Calculated properties

| formula | space group | theory | volume [Å³/atom] |
|---|---|---|---|
| tetragonal IrAl5 | P4/mmm, No. 123 | DFT-LDA | 15.1 |